Simulation summary

HSE06 hybrid DFT gives Zr3Au2Al in Fd-3m, No. 227 (geometry optimized at the r²SCAN level) a ballistic-limit conductance per cross-sectional area, current crossing the (001) plane of 0.232 ×10¹⁵ S/m², a ballistic-limit conductance per cross-sectional area, current crossing the (110) plane of 0.228 ×10¹⁵ S/m² and a ballistic-limit conductance per cross-sectional area, current crossing the (111) plane of 0.228 ×10¹⁵ S/m².
GGA-PBEsol gives CuAuSn in I4/mmm, No. 139 (remark: not checked against measurements) a ballistic-limit conductance per cross-sectional area, current crossing the (001) plane of 0.529 ×10¹⁵ S/m², a ballistic-limit conductance per cross-sectional area, current crossing the (100) plane of 0.771 ×10¹⁵ S/m², a ballistic-limit conductance per cross-sectional area, current crossing the (110) plane of 0.740 ×10¹⁵ S/m², a ballistic-limit conductance per cross-sectional area, current crossing the (101) plane of 0.770 ×10¹⁵ S/m², a ballistic-limit conductance per cross-sectional area, current crossing the (111) plane of 0.741 ×10¹⁵ S/m² and a direction-averaged specific Sharvin conductance of 0.698 ×10¹⁵ S/m².
HSE06 hybrid DFT predicts that La2MgCu2 in P4/mbm, No. 127 (geometry optimized at the r²SCAN level) has a ballistic-limit conductance per cross-sectional area, current crossing the (001) plane of 0.440 ×10¹⁵ S/m², a ballistic-limit conductance per cross-sectional area, current crossing the (100) plane of 0.455 ×10¹⁵ S/m², a ballistic-limit conductance per cross-sectional area, current crossing the (110) plane of 0.442 ×10¹⁵ S/m², a ballistic-limit conductance per cross-sectional area, current crossing the (101) plane of 0.453 ×10¹⁵ S/m² and a ballistic-limit conductance per cross-sectional area, current crossing the (111) plane of 0.455 ×10¹⁵ S/m².
GGA-PBEsol gives LaRhZn in Pnma, No. 62 (r2SCAN-optimized geometry with lattice parameters b < a < c) a ballistic-limit conductance per cross-sectional area, current crossing the (001) plane of 0.252 ×10¹⁵ S/m², a ballistic-limit conductance per cross-sectional area, current crossing the (100) plane of 0.271 ×10¹⁵ S/m², a ballistic-limit conductance per cross-sectional area, current crossing the (010) plane of 0.394 ×10¹⁵ S/m², a ballistic-limit conductance per cross-sectional area, current crossing the (110) plane of 0.372 ×10¹⁵ S/m², a ballistic-limit conductance per cross-sectional area, current crossing the (101) plane of 0.272 ×10¹⁵ S/m² and a ballistic-limit conductance per cross-sectional area, current crossing the (011) plane of 0.389 ×10¹⁵ S/m².
r2SCAN meta-GGA gives B20 RhSi in P213 (r2SCAN structure) a ballistic-limit conductance per cross-sectional area, current crossing the (001) plane of 0.0954 ×10¹⁵ S/m², a ballistic-limit conductance per cross-sectional area, current crossing the (110) plane of 0.0980 ×10¹⁵ S/m² and a ballistic-limit conductance per cross-sectional area, current crossing the (111) plane of 0.0997 ×10¹⁵ S/m².
r2SCAN meta-GGA gives LaRu4B4 in P42/n, No. 86 (geometry optimized at the r²SCAN level) a ballistic-limit conductance per cross-sectional area, current crossing the (001) plane of 0.485 ×10¹⁵ S/m², a ballistic-limit conductance per cross-sectional area, current crossing the (100) plane of 0.370 ×10¹⁵ S/m², a ballistic-limit conductance per cross-sectional area, current crossing the (110) plane of 0.378 ×10¹⁵ S/m², a ballistic-limit conductance per cross-sectional area, current crossing the (101) plane of 0.465 ×10¹⁵ S/m² and a ballistic-limit conductance per cross-sectional area, current crossing the (111) plane of 0.449 ×10¹⁵ S/m².
GGA-PBEsol predicts that Hf5CuPb3 in P63/mcm, No. 193 (geometry optimized at the r²SCAN level) has a ballistic-limit conductance per cross-sectional area, current crossing the (0001) plane of 0.607 ×10¹⁵ S/m², a ballistic-limit conductance per cross-sectional area, current crossing the (10-10) plane of 0.244 ×10¹⁵ S/m², a ballistic-limit conductance per cross-sectional area, current crossing the (11-20) plane of 0.245 ×10¹⁵ S/m² and a ballistic-limit conductance per cross-sectional area, current crossing the (10-11) plane of 0.508 ×10¹⁵ S/m².
r2SCAN meta-GGA gives beta-lithium aluminide (remark: not checked against measurements) a ballistic-limit conductance per cross-sectional area, current crossing the (001) plane of 0.177 ×10¹⁵ S/m², a ballistic-limit conductance per cross-sectional area, current crossing the (110) plane of 0.179 ×10¹⁵ S/m², a ballistic-limit conductance per cross-sectional area, current crossing the (111) plane of 0.176 ×10¹⁵ S/m² and a direction-averaged specific Sharvin conductance of 0.178 ×10¹⁵ S/m².
r²SCAN + SOC gives WAlB (tungsten aluminum boride) in Cmcm, No. 63 (r2SCAN-optimized geometry with lattice parameters c < a < b) a ballistic-limit conductance per cross-sectional area, current crossing the (111) plane of 0.337 ×10¹⁵ S/m².
HSE06 hybrid DFT gives BaRh3Pb6 in Cmcm (r2SCAN structure, axes c < a < b) a ballistic-limit conductance per cross-sectional area, current crossing the (001) plane of 0.428 ×10¹⁵ S/m², a ballistic-limit conductance per cross-sectional area, current crossing the (100) plane of 0.267 ×10¹⁵ S/m², a ballistic-limit conductance per cross-sectional area, current crossing the (010) plane of 0.0938 ×10¹⁵ S/m², a ballistic-limit conductance per cross-sectional area, current crossing the (110) plane of 0.258 ×10¹⁵ S/m², a ballistic-limit conductance per cross-sectional area, current crossing the (101) plane of 0.399 ×10¹⁵ S/m² and a ballistic-limit conductance per cross-sectional area, current crossing the (011) plane of 0.423 ×10¹⁵ S/m².
LAK predicts that KCu4As2 in R-3m, No. 166 (geometry optimized at the r²SCAN level) has a ballistic-limit conductance per cross-sectional area, current crossing the (0001) plane of 0.0255 ×10¹⁵ S/m², a ballistic-limit conductance per cross-sectional area, current crossing the (10-10) plane of 0.459 ×10¹⁵ S/m², a ballistic-limit conductance per cross-sectional area, current crossing the (11-20) plane of 0.434 ×10¹⁵ S/m² and a ballistic-limit conductance per cross-sectional area, current crossing the (10-11) plane of 0.454 ×10¹⁵ S/m².
HSE06 hybrid DFT predicts that K3Au5Tl in Imma, No. 74 (relaxed using the r2SCAN functional, a the shortest axis and b the longest) has a ballistic-limit conductance per cross-sectional area, current crossing the (111) plane of 0.201 ×10¹⁵ S/m².